Simulation summary

Q: What does r2SCAN give for tetragonal zirconium tantalum silicide ZrTaSi in I4/mmm, #139 ([001], [100] shear strain component = +4.5%)?
A: The near-Fermi-level density of states (DOS, window half-width ≈ 0.2 eV) is 0.481 states/eV per atom, the E_strain is 10.52 meV atom⁻¹ and the τ_shear is 4.115 GPa.

Q: What does rSCAN give for Pt in P63/mmc?
A: The near-Fermi-level density of states (DOS, window half-width ≈ 0.2 eV) is 1.657 states/eV per atom and the mean Fermi speed is 3.576 10⁵ m/s.